DFT results

HSE06 hybrid DFT predicts that rhombohedral magnesium aluminum gallium oxide (Mg₂AlGa₃O₈) (R3̄m, No. 166) has a formation energy of -2.45 eV/atom. r²SCAN-L gives CaAgGa2Ge (I4mm) a formation energy of -0.33 eV/atom. MS-B86bl predicts that Ta2W2Ru (C2/m) has a formation energy of -0.08 eV/atom. PET-OMat-S (machine-learned potential) gives orthorhombic W-Pd-Ni compound WPdNi (Cmcm, No. 63) a formation energy of -0.06 eV/atom. rSCAN predicts that LiNbO3-type ZnGeO3 (R3c) (remark: doubtful: it includes the strain energy of another functional's geometry) has a formation energy of -1.74 eV/atom. HSE06+D3(BJ) gives triclinic H₂InCl₅ (P1, No. 1) a formation energy of -0.89 eV/atom. PET-OMAD-S (machine-learned potential) predicts that orthorhombic Ti-Nb-W-Al compound TiNbWAl₉ (Fmm2, No. 42) has a formation energy of -0.33 eV/atom. TM gives tetragonal ordered Ti₀.₂Zr₀.₈ (I4/m, No. 87) a formation energy of 0.07 eV/atom. DFT (PBEsol) predicts that monoclinic cesium lithium thorium oxide (Cs₂Li₂ThO₄) (C2/m, No. 12) has a formation energy of -2.33 eV/atom. RPA@r²SCAN predicts that tetragonal Rh-Pb compound RhPb₂ (I4/mcm, No. 140) (remark: doubtful: it includes the strain energy of another functional's geometry) has a formation energy of -0.13 eV/atom. DFT (PBEsol) predicts that tetragonal Ga₂CO (P4̄m2, No. 115) has a formation energy of -0.62 eV/atom. DFT (PBEsol) predicts that orthorhombic Al₂Ga₂N₃P (Cmm2, No. 35) has a formation energy of -0.69 eV/atom.